Calculated properties

- BiSrF$_{5}$ (C2/c): PBEsol lowest zone-center optical phonon frequency (negative if imaginary) -35.82 cm^-1
- Ni$_{2}$TiLaGe$_{2}$ (P$\bar{3}$m1): PBEsol lowest zone-center optical phonon frequency (negative if imaginary) 111.5 cm^-1